Calculated properties

compound & system & method & remark & initial-state O 1s core-level binding energy shift relative to the O average in the defect-free film [eV] & initial-state chemical shift of the O 1s XPS binding energy from the same atom's defect-free value [eV] \\
\hline
a-InGaZnO$_4$ (low density, 5.24 g/cc) & O atom (bonded to 2 In, 1 Ga and 1 Zn; 2.61 Å from the defect) at an O vacancy holding one H (charge -1; as H on metal; the missing O was bonded to 2 In and 2 Zn; nearest metals In at 1.7 Å, Zn at 1.8 Å, In at 2.1 Å, Zn at 2.3 Å and Ga at 3.4 Å) & DFT-r2SCAN & not checked against measurements; a learned potential made the glass; it may ionize in a larger cell; metals trap two of the electrons, and in HSE06 such forms are almost never as stable as charge +1; without the cell's charged background, about 0.2 eV higher per unit of positive charge; with the core hole its sign may differ & -0.25 & -0.34 \\